Calculated properties

[v2-sregTM] VHf2SSe5 (Cm): electronic density of states near the Fermi level (within about 0.2 eV) = 0.410 states/eV per atom, near-EF spin polarization = 72.35 %, maximum spin magnetic moment on a single atom = 1.266 μ_B